Calculated properties

RuLiAs (P4/nmm)
functional: phonons alone in r²SCAN, at 300 K
r2SCAN electron mean free path at 300 K: 10.7 nm

ZrSc₂N₃ (P4/nmm)
functional: phonons alone in r²SCAN, at 300 K
r2SCAN electron mean free path at 300 K: 11.5 nm

Y2PBr2 (P-3m1)
functional: phonons alone in r²SCAN, at 300 K
r2SCAN electron mean free path at 300 K: 9.6 nm

ThRh3B (Pm-3m)
functional: phonons alone in r²SCAN, at 300 K
r2SCAN electron mean free path at 300 K: 68.7 nm

OsFeTi₂ (Fm-3m)
functional: phonons alone in r²SCAN, at 300 K
r2SCAN electron mean free path at 300 K: 44.4 nm

TcOsAl2 (P4/nmm)
functional: phonons alone in r²SCAN, at 300 K
r2SCAN electron mean free path at 300 K: 7.4 nm

Ba₃KGe₄ (Imm2)
functional: phonons alone in r²SCAN, at 300 K
r2SCAN electron mean free path at 300 K: 6.6 nm

YOs2Si2 (I4/mmm)
functional: phonons alone in r²SCAN, at 300 K
r2SCAN electron mean free path at 300 K: 7.3 nm

Co₂MgB₂ (I4/mmm)
functional: phonons alone in r²SCAN, at 300 K
r2SCAN electron mean free path at 300 K: 21.7 nm

Th3Al2Si3H (P-62m)
functional: phonons alone in r²SCAN, at 300 K
r2SCAN electron mean free path at 300 K: 5.2 nm

HfGeTe (P4/nmm)
functional: phonons alone in r²SCAN, at 300 K
r2SCAN electron mean free path at 300 K: 18.2 nm

Ni₂YbGeP (I4mm)
functional: phonons alone in r²SCAN, at 300 K
r2SCAN electron mean free path at 300 K: 6.8 nm